Computed values

Within r2SCAN, PtSbTe (space group Pmn2_1, orthorhombic) is found to have a formation enthalpy of -0.42 eV per atom.
Within LAK, Re2S2SeTe (space group P3m1) (remark: doubtful: it includes the strain energy of another functional's geometry) is found to have a formation enthalpy of 0.02 eV per atom.
Within r2SCAN, Zr5TaSi4 (space group P4/m, tetragonal) is found to have a formation enthalpy of -0.90 eV per atom.
Within r2SCAN, Sr2Cd3O5 (space group Cmmm, orthorhombic) is found to have a formation enthalpy of -1.74 eV per atom.